tetragonal FeAlGe [#129], (001) facet, film thickness 21.9 Å by DFT-r2SCAN => surface formation energy 1.48 J/m2
trigonal In2Ga4As3Sb3 [#157], (10-10) facet, film thickness 6.4 Å by PET-OMat-S+D3(BJ) (machine-learned potential) => surface formation energy 0.62 J/m2
orthorhombic LaCuIn2 [#63], (100) facet, film thickness 9.0 Å by DFT-r2SCAN => surface formation energy 1.08 J/m2
triclinic Ta3W2Mo2 [#2], (010) facet, film thickness 6.0 Å by DFT-r2SCAN (remark: doubtful: a label or description may not fit the structure that was computed) => surface formation energy 3.62 J/m2
monoclinic CoPS (cobalt phosphosulphide) [#14], (001) facet, film thickness 13.3 Å by DFT-r2SCAN => surface formation energy 1.11 J/m2
BaZn2Si2 [I4/mmm], (100) surface, 8.9 Å film by DFT-HSE06 (remark: doubtful: it includes the strain energy of another functional's geometry) => surface formation energy 0.81 J/m2
trigonal Mg2YAs2 [#164], (0001) facet, film thickness 13.7 Å by DFT-r2SCAN => surface formation energy 0.71 J/m2
monoclinic Ba4Ag2N [#11], (010) facet, film thickness 11.5 Å by DFT-PBEsol (remark: doubtful: the cells may differ in a second way, such as a distortion that only some of them made, so their differences needn't come from the stated change) => surface formation energy 0.35 J/m2
orthorhombic Ta2Ti3C5 [#71], (010) facet, film thickness 4.4 Å by DFT-HSE06 (remark: doubtful: it includes the strain energy of another functional's geometry) => surface formation energy 2.03 J/m2
rhombohedral gallium(III) fluoride, (10-10) facet, film thickness 4.3 Å by DFT-HSE06 (remark: doubtful: the cells may differ in a second way, such as a distortion that only some of them made, so their differences needn't come from the stated change) => surface formation energy 0.44 J/m2
tetragonal Mg3RhCu2 [#123], (110) facet, film thickness 4.4 Å by r2SCAN+SOC => surface formation energy 1.22 J/m2
hexagonal Pt2Zn4AlSi [#187], (11-20) facet, film thickness 4.2 Å by BLYP (remark: doubtful: it includes the strain energy of another functional's geometry) => surface formation energy 0.82 J/m2